Formula; Symmetry; Functional; Result
La2CuS4; P2_1/m, no. 11; DFT-r2SCAN; "La 5d PDOS at EF (states/eV/La atom) 0.011; La 4f PDOS at EF (states/eV/La atom) 0.013; Cu 3d PDOS at EF (states/eV/Cu atom) 0.10; S 3p PDOS at EF (states/eV/S atom) 0.11"
Sc5Ru4Ir; P4/mmm, no. 123; DFT-r2SCAN; "Sc 3d PDOS at EF (states/eV/Sc atom) 0.37; Ru 4d PDOS at EF (states/eV/Ru atom) 0.63; Ir 5d PDOS at EF (states/eV/Ir atom) 0.23"
Th2CuC2; I4/mmm, no. 139; DFT-r2SCAN; "Th 6d PDOS at EF (states/eV/Th atom) 0.47; Th 5f PDOS at EF (states/eV/Th atom) 0.26; Cu 3d PDOS at EF (states/eV/Cu atom) 0.10; C 2p PDOS at EF (states/eV/C atom) 0.23"
Fe2VSe4; Cm, no. 8; r2SCAN+rVV10; "Fe 3d PDOS at EF (states/eV/Fe atom) 0.90; V 3d PDOS at EF (states/eV/V atom) 0.57; Se 4p PDOS at EF (states/eV/Se atom) 0.21"
SrRuO3; P63/mmc; DFT-r2SCAN; "Sr 4d PDOS at EF (states/eV/Sr atom) 0.029; Ru 4d PDOS at EF (states/eV/Ru atom) 0.88; O 2p PDOS at EF (states/eV/O atom) 0.14"
Ag2P3O9; P6_3/mcm, no. 193; DFT-r2SCAN; "Ag 4d PDOS at EF (states/eV/Ag atom) 0.89; P 3p PDOS at EF (states/eV/P atom) 0.019; O 2p PDOS at EF (states/eV/O atom) 0.12"
Hf3B2Bi; P6_3/mmc, no. 194; DFT-r2SCAN; "Hf 5d PDOS at EF (states/eV/Hf atom) 0.28; B 2p PDOS at EF (states/eV/B atom) 0.19; Bi 6s PDOS at EF (states/eV/Bi atom) 0.012; Bi 6p PDOS at EF (states/eV/Bi atom) 0.29"
Ti4TaIn; C2/m; DFT-r2SCAN; "Ti 3d PDOS at EF (states/eV/Ti atom) 1.01; Ta 5d PDOS at EF (states/eV/Ta atom) 0.87; In 5s PDOS at EF (states/eV/In atom) 0.032; In 5p PDOS at EF (states/eV/In atom) 0.41"